Simulation summary

According to HSE06 on r2SCAN geometries, P-4m2 GaAlAs<sub>2</sub> doped with 1.4×10²¹ cm⁻³ C (12.5% of the Ga sites) (ordered alloy phase, periodic dopants in the neutral charge state, undoped r2SCAN lattice vectors, spin-orbit effects omitted) (remark: not checked against measurements; unreliable, as the coarse k-mesh may polarize the carriers falsely; its carriers are neither clearly free nor bound) has a VBM exchange splitting ΔE<sub>ex</sub> (minority − majority) of 0.015 eV.
At the HSE06 on r2SCAN geometries level, Tl-substituted ZnO (P63mc, Zn-site dopant fraction 6.25%, dopant concentration 2.6×10²¹ cm⁻³) (without spin-orbit coupling, periodic arrangement of neutral dopant atoms, undoped bulk r2SCAN cell dimensions) (remark: not checked against measurements; unreliable, as the coarse k-mesh may polarize the carriers falsely; its carriers are neither clearly free nor bound) shows a VBM exchange splitting ΔE<sub>ex</sub> (minority − majority) of 0.048 eV.